Calculations on an O atom (neighbours Zn at 1.95 Å (which has 4 O), Zn at 1.98 Å (4 O), Zn at 1.98 Å (4 O), Zn at 1.99 Å (4 O)) in amorphous In-Ga-Zn oxide (In:Ga:Zn = 1:1:4) (defect-free, quenched sample 2, rearranged to a lower form, 1 eV broadening, energy scale calibrated to ZnO's measured peak) with r2SCAN with half a core hole (remark: not checked against measurements; a learned potential made the glass) yield a peak cross-section of the O K-edge absorption (1st of 3 peaks) of 1.15 Mb, a peak cross-section of the O K-edge absorption (2nd of 3 peaks) of 1.15 Mb and a peak cross-section of the O K-edge absorption (3rd of 3 peaks) of 0.57 Mb.